GGA-PBEsol run on MoSSe, sheet, -3% biaxial strain in its plane finished: CBM depth below vacuum = 3.92 eV
r²SCAN run on ordered W0.5Mo0.5N [Pmm2], +1.5% strain along [100], no Poisson relaxation finished: mean density of states in a window of roughly ±0.2 eV centred on EF = 0.521 states/eV per atom, mean magnitude of the group velocity on the Fermi surface = 5.465 10⁵ m/s, energy relative to the unstrained structure = 4.362 meV per atom, stress along the uniaxial loading direction (positive for tension) = 9.305 GPa
revTPSS run on WTiO4 [I-4m2] finished: computed electronic band gap = 0.00 eV
GGA-PBEsol run on Cu2ZnO4 [I41/amd], -1% biaxial strain in the (100) plane finished: V/N = 10.7 Å3/atom
MACE-MPA-0+D3(BJ) (machine-learned potential) run on GaScO3 [R-3] finished: formation energy = -2.89 eV atom⁻¹
vdW-DF2 run on W5GeSi2 [Ima2], +2.4% biaxial strain in the (100) plane (remark: doubtful: the average over energy may be far from the value at the Fermi level itself, and can even change the other way) finished: mean density of states in a window of roughly ±0.4 eV centred on EF = 0.563 states/eV per atom
PET-OMAD-S (machine-learned potential) run on PbSiC2 [P-3m1] (remark: doubtful: it includes the strain energy of another functional's geometry) finished: formation energy = 1.08 eV atom⁻¹
SevenNet-0 (machine-learned potential) run on MgGeN2 [P21/c] finished: incompressibility = 129 GPa
GGA-PBE run on ordered PbHf0.5Ti0.5O3 [I4/m], uniaxial strain ∥ [100]: -3% finished: V/N = 13.1 Å3/atom
SevenNet-l3i5 (machine-learned potential) run on Tl3AsO3 [R3m] (remark: doubtful: the cell is unstable against strain in DFT) finished: elastic modulus C44 = 2.82 GPa, Poisson's ratio νH in the Hill approximation = 0.377, longitudinal sound speed in the polycrystalline material = 1.567 km/s, S-wave velocity of the polycrystalline material = 0.695 km/s, θD from elastic constants = 82.59 K
PBE+D3(BJ) run on PbSiCl6 [C2] finished: unit-cell edge length a = 6.685 Å, length of lattice vector b = 11.99 Å, unit cell dimension c = 6.089 Å, D_calc = 3.317 g/cc, mean nearest-neighbor separation = 2.312 Å, conventional unit cell angle β = 113.2 °
PW91 run on NbMoS3 [P21/m], +0.75% shear strain between [001] and [010] finished: mean density of states in a window of roughly ±0.2 eV centred on EF = 0.352 states/eV per atom
PET-OMat-S (machine-learned potential) run on ordered Sc2RuIn0.5Al0.5 [Pmmm] finished: formation energy = -0.56 eV atom⁻¹
LDA (VWN) run on NbMo3C2N2 [Pm], ε_biax = -0.8% in the (010) plane finished: computed electronic band gap = 0.00 eV
WC run on Ag2NiSn [Pmmn] finished: mean density of states in a window of roughly ±0.2 eV centred on EF = 0.412 states/eV per atom
GGA-PBEsol run on Sc2In3AlN6 [Amm2], +3% uniaxial strain along [010] finished: reciprocal of the direction-averaged inverse hole effective mass = 0.809 m_e, energy relative to the unstrained structure = 6.404 meV per atom, stress along the uniaxial loading direction (positive for tension) = 5.835 GPa